Computed values

formula, system, theory, remark, result
amorphous SiO2 with a surface OH density of 4.1 nm⁻², "band of the Si-O stretch of OH bonded to Si (3 modes per cell) at the reacting site before the step O-H* + Si(nPr)(OMe)3 → O-Si(nPr)(OMe)2* + MeOH, cell covering 1.5 square nanometres", DFT (PBEsol), "not checked against measurements; one small patch, and a learned potential made the glass; less sure, as it couples to atoms that were held; rough, from few k-points", IR intensity per cell summed over both in-plane directions 490 km/mol
bare Si(001)-2×1, "band of the wag of BH2 bonded to Si (one mode per cell) at the reacting site after the step BH3(g) → BH2* + H* (at the two atoms of one dimer (bare Si and bare Si)), cell covering 2.4 square nanometres", r2SCAN+rVV10, not checked against measurements; the product may have lower forms, surface-normal component of the infrared intensity per cell 4.2 km/mol